Formula; Space group; System; Theory; Remark; Maximum host-atom displacement Δr_max [Å]
NbCr2Se6; C2/m, No. 12; B_i⁰ defect, periodic cell with 27 atoms; r2SCAN+rVV10; -; 0.427
BaPd2P; I41/amd, No. 141; C_i⁰ defect, periodic cell with 32 atoms; r²SCAN; -; 0.990
ordered Ge0.0625Si0.9375; Amm2, No. 38; He_i⁰ defect, periodic cell with 32 atoms; r²SCAN; -; 0.042
InAl2NP2; Imm2, No. 44; Vac_Al⁰ defect, periodic cell with 30 atoms; r²SCAN; -; 0.607
Ca3NTe; Pm-3m, No. 221; N_i⁰ defect, periodic cell with 40 atoms; r²SCAN; -; 0.311
Mg3HfZr12; P4/mmm, No. 123; Hf_i⁰ defect, periodic cell with 32 atoms; r²SCAN; -; 1.256
Cd4Zn3S4Se3; R3m; neutral Zn interstitial, 42-atom cell; r²SCAN; -; 0.423
Mg8ScPt6; R-3, No. 148; C_i⁰ defect, periodic cell with 30 atoms; r²SCAN; -; 0.306
Ba2TiSnO6; Fm-3m, No. 225; Sn_i⁰ defect, periodic cell with 30 atoms; GGA-PBEsol; -; 1.199
ScZn2Ge; P4/mmm, No. 123; H_i⁰ defect, periodic cell with 32 atoms; r²SCAN; -; 0.176
Ba6RhSb2; P31m, No. 157; H_i⁰ defect, periodic cell with 27 atoms; GGA-PBEsol; -; 0.268
Pb2ZrTiO6; P4mm, No. 99; Li_i⁰ defect, periodic cell with 30 atoms; r²SCAN; -; 0.529
AgGeAsO5; C2/c, No. 15; Vac_O⁰ defect (site 2 of 3), periodic cell with 32 atoms; r²SCAN; -; 0.360
Ca8Sb5P; I-4; neutral Sb interstitial, 28-atom cell; r²SCAN; -; 3.140
BaSiF6; Fm-3m, No. 225; Ba_i⁰ defect, periodic cell with 32 atoms; r²SCAN; -; 0.632
Zr2Ti3NbN6; P3m1, No. 156; Nb_Ti⁰ defect (site 3 of 3), periodic cell with 48 atoms; r²SCAN; doubtful: the cells may differ in a second way, such as a distortion that only some of them made, so their differences needn't come from the stated change; 0.126
Li2MnSnSe4; I-4; neutral Se interstitial, 32-atom cell; r²SCAN; -; 0.952
TaCl3Br; Immm, No. 71; Br_i⁰ defect, periodic cell with 30 atoms; r2SCAN+D3(BJ); -; 1.841
CaGa2O4; Fd-3m, No. 227; H_i⁰ defect, periodic cell with 28 atoms; r²SCAN; doubtful: the cells may differ in a second way, such as a distortion that only some of them made, so their differences needn't come from the stated change; 0.971
SnZrGe2O7; C2, No. 5; Sn_i⁰ defect, periodic cell with 33 atoms; HSE; -; 1.655
RbScFeCl6; P312; neutral Rb interstitial, 27-atom cell; r²SCAN; -; 0.337
FeIr4ZnGa2; P4/mmm, No. 123; N_i⁰ defect, periodic cell with 32 atoms; r²SCAN; -; 0.284
Y2Sc4O9; Cm, No. 8; O_i⁰ defect, periodic cell with 30 atoms; HSE; -; 0.693
MnPd5Si; P4/mmm, No. 123; Vac_Pd⁰ defect (11-fold site), periodic cell with 28 atoms; r²SCAN; -; 0.084